Calculated properties

Q: What does HSE06 on r²SCAN geometries give for a Zn atom (bonded to 4 O; 2.81 Å from the defect) at interstitial H (charge -1; as a hydroxyl; nearest metals Zn at 2.4 Å, In at 2.5 Å, Zn at 2.6 Å, In at 2.6 Å and Zn at 2.8 Å) in amorphous In-Zn oxide (In:Zn = 1:3) (remark: such values missed their lab check; a learned potential made the glass; metals trap two of the electrons, and in HSE06 such forms are almost never as stable as charge +1; includes a lasting rearrangement of the glass; the sign means little, as η is near 1)?
A: The ⁶⁷Zn quadrupole coupling constant (C_Q) is -21.8 MHz.

Q: What does DFT-r2SCAN give for a Zn atom (bonded to 4 O at 1.92 to 1.98 Å) in amorphous In-Zn oxide (In:Zn = 1:5) (defect-free, quenched sample 1) (remark: such values missed their lab check; a learned potential made the glass)?
A: The ⁶⁷Zn quadrupole coupling constant (C_Q) is 16.9 MHz and the quadrupole asymmetry parameter η is 0.71.

Q: What does DFT-r2SCAN give for a Zn atom (bonded to 3 O; to 4 O without the defect; 2.35 Å from the defect) at an O vacancy holding one H (charge +1; as H on metal; the missing O was bonded to 1 Ga and 2 Zn; nearest metals Ga at 1.8 Å, Zn at 1.9 Å, Zn at 2.3 Å, Zn at 2.6 Å and Ga at 3.3 Å) in amorphous In-Ga-Zn-O (In:Ga:Zn = 1:3:6) (remark: such values missed their lab check; a learned potential made the glass)?
A: The ⁶⁷Zn quadrupole coupling constant (C_Q) is 51.6 MHz and the quadrupole asymmetry parameter η is 0.64.

Q: What does LAK on r²SCAN geometries give for a Zn atom (bonded to 3 O; 3.60 Å from the defect) at an O vacancy holding one H (charge -1; as H on metal; the missing O was bonded to 2 In and 1 Zn; nearest metals In at 1.4 Å, In at 2.4 Å, Zn at 2.6 Å, Ga at 3.1 Å and In at 3.7 Å) in low-density amorphous InGaZnO<sub>4</sub> (4.75 g/cm³) (remark: such values missed their lab check; a learned potential made the glass; metals trap two of the electrons, and in HSE06 such forms are almost never as stable as charge +1)?
A: The ⁶⁷Zn quadrupole coupling constant (C_Q) is 47.5 MHz.

Q: What does HSE06 on r²SCAN geometries give for a Zn atom (bonded to 4 O; 3.96 Å from the defect) at interstitial H (charge -1; as H on metal; nearest metals Ga at 1.6 Å, Zn at 1.8 Å, Ga at 3.0 Å, Ga at 3.3 Å and Zn at 3.4 Å) in amorphous In-Ga-Zn oxide (In:Ga:Zn = 1:3:2) (remark: such values missed their lab check; a learned potential made the glass; usually not the lowest form at this charge)?
A: The ⁶⁷Zn quadrupole coupling constant (C_Q) is 51.4 MHz.

Q: What does DFT-r2SCAN give for a Zn atom (bonded to 4 O at 1.84 to 2.08 Å) in amorphous In-Ga-Zn-O (In:Ga:Zn = 2:1:3) (pristine structure from quench run 2) (remark: such values missed their lab check; a learned potential made the glass)?
A: The ⁶⁷Zn quadrupole coupling constant (C_Q) is -25.8 MHz and the quadrupole asymmetry parameter η is 0.84.

Q: What does DFT-r2SCAN give for a Zn atom (bonded to 4 O; 3.59 Å from the defect) at an O vacancy holding one H (charge +1; as H on metal; the missing O was bonded to 3 In and 1 Zn; nearest metals In at 1.9 Å, Zn at 2.0 Å, In at 2.5 Å, In at 3.1 Å and Zn at 3.5 Å) in amorphous In-Ga-Zn oxide (In:Ga:Zn = 4:2:3) (remark: such values missed their lab check; a learned potential made the glass)?
A: The ⁶⁷Zn quadrupole coupling constant (C_Q) is -14.9 MHz and the quadrupole asymmetry parameter η is 0.28.

Q: What does DFT-r2SCAN give for a Zn atom (bonded to 5 O; 2.83 Å from the defect) at interstitial H (charge +1; as a hydroxyl; nearest metals In at 2.5 Å, In at 2.6 Å, Zn at 2.7 Å, In at 2.8 Å and Zn at 2.8 Å) in amorphous In-Ga-Zn-O (In:Ga:Zn = 1:1:2) (remark: such values missed their lab check; a learned potential made the glass)?
A: The ⁶⁷Zn quadrupole coupling constant (C_Q) is 31.4 MHz and the quadrupole asymmetry parameter η is 0.08.

Task: estimate the HSE06 on r²SCAN geometries result for a Zn atom (bonded to 4 O; 3.50 Å from the defect) at interstitial H (charge -1; as H on metal; nearest metals In at 1.8 Å, Ga at 2.4 Å, Zn at 2.6 Å, Zn at 2.7 Å and Ga at 3.3 Å) in amorphous In-Ga-Zn-O (In:Ga:Zn = 1:1:4) (remark: such values missed their lab check; a learned potential made the glass; usually not the lowest form at this charge).
Answer: ⁶⁷Zn quadrupole coupling constant (C_Q) -18.5 MHz

Q: What does LAK on r²SCAN geometries give for a Zn atom (bonded to 4 O; 3.00 Å from the defect) at interstitial H (charge -1; as H on metal; nearest metals Zn at 1.6 Å, Zn at 2.7 Å, Zn at 2.8 Å, Zn at 3.0 Å and Zn at 3.2 Å) in non-crystalline Ga-Zn oxide of metal composition Ga:Zn = 1:5 (remark: such values missed their lab check; a learned potential made the glass; usually not the lowest form at this charge; includes a lasting rearrangement of the glass)?
A: The ⁶⁷Zn quadrupole coupling constant (C_Q) is 32.8 MHz.

Task: estimate the LAK on r²SCAN geometries result for a Zn atom (bonded to 4 O; 3.08 Å from the defect) at an O vacancy holding one H (charge -1; as H on metal; the missing O was bonded to 2 Ga and 1 Zn; nearest metals Ga at 1.9 Å, Zn at 1.9 Å, Ga at 2.4 Å, Zn at 3.2 Å and Ga at 3.3 Å) in non-crystalline Ga-Zn oxide of metal composition Ga:Zn = 1:1 (remark: such values missed their lab check; a learned potential made the glass; metals trap two of the electrons, and in HSE06 such forms are almost never as stable as charge +1).
Answer: ⁶⁷Zn quadrupole coupling constant (C_Q) -21.5 MHz

Task: estimate the LAK on r²SCAN geometries result for a Zn atom (bonded to 5 O; to 4 O without the defect; 2.62 Å from the defect) at interstitial H (charge -1; as a hydroxyl; nearest metals Ga at 2.3 Å, Ga at 2.4 Å, Zn at 2.6 Å, Zn at 2.6 Å and Zn at 2.6 Å) in amorphous In-Ga-Zn oxide (In:Ga:Zn = 2:1:1) (remark: such values missed their lab check; a learned potential made the glass; it may ionize in a larger cell; metals trap two of the electrons, and in HSE06 such forms are almost never as stable as charge +1).
Answer: ⁶⁷Zn quadrupole coupling constant (C_Q) 16.3 MHz

Q: What does LAK on r²SCAN geometries give for a Zn atom (bonded to 4 O; 3.37 Å from the defect) at interstitial H (charge +1; as a hydroxyl; nearest metals Zn at 2.5 Å, Zn at 2.5 Å, Zn at 2.5 Å, Zn at 2.9 Å and Ga at 2.9 Å) in amorphous Ga-Zn oxide (Ga:Zn = 1:2) (remark: such values missed their lab check; a learned potential made the glass)?
A: The ⁶⁷Zn quadrupole coupling constant (C_Q) is -12.3 MHz.

Q: What does LAK on r²SCAN geometries give for a Zn atom (bonded to 4 O; 3.26 Å from the defect) at interstitial H (charge +1; as a hydroxyl; nearest metals In at 2.5 Å, In at 2.7 Å, Zn at 2.8 Å, In at 2.9 Å and In at 3.0 Å) in amorphous In-Ga-Zn-O (In:Ga:Zn = 5:1:3) (remark: such values missed their lab check; a learned potential made the glass)?
A: The ⁶⁷Zn quadrupole coupling constant (C_Q) is 15.8 MHz.

Q: What does HSE06 on r²SCAN geometries give for a Zn atom (bonded to 4 O; 2.44 Å from the defect) at an O vacancy holding two H (charge +2; as one H on metal and a hydroxyl; the missing O was bonded to 3 In and 1 Zn; nearest metals Zn at 1.9 Å, In at 2.1 Å, In at 2.2 Å, In at 2.4 Å and In at 3.6 Å) in amorphous In-Ga-Zn-O (In:Ga:Zn = 4:1:1) (remark: such values missed their lab check; a learned potential made the glass)?
A: The ⁶⁷Zn quadrupole coupling constant (C_Q) is -18.9 MHz.

Q: What does DFT-r2SCAN give for a Zn atom (bonded to 5 O; to 4 O without the defect; 2.34 Å from the defect) at interstitial H (charge -1; as a hydroxyl; nearest metals Zn at 2.3 Å, Ga at 2.5 Å, In at 2.7 Å, In at 2.7 Å and In at 2.7 Å) in amorphous In-Ga-Zn-O (In:Ga:Zn = 3:2:1) (remark: such values missed their lab check; a learned potential made the glass; it may ionize in a larger cell; metals trap two of the electrons, and in HSE06 such forms are almost never as stable as charge +1; includes a lasting rearrangement of the glass)?
A: The ⁶⁷Zn quadrupole coupling constant (C_Q) is 14.7 MHz and the quadrupole asymmetry parameter η is 0.68.

Task: estimate the LAK on r²SCAN geometries result for a Zn atom (bonded to 5 O at 1.98 to 2.43 Å) in amorphous In-Ga-Zn-O (In:Ga:Zn = 5:1:6) (pristine structure from quench run 2) (remark: such values missed their lab check; a learned potential made the glass).
Answer: ⁶⁷Zn quadrupole coupling constant (C_Q) -16.3 MHz

Q: What does r²SCAN with semicore states give for a Zn atom (bonded to 4 O at 1.93 to 2.01 Å) in amorphous In-Zn oxide (In:Zn = 2:1) (defect-free, quenched sample 1) (remark: such values missed their lab check; a learned potential made the glass; the sign means little, as η is near 1)?
A: The ⁶⁷Zn quadrupole coupling constant (C_Q) is -18.9 MHz.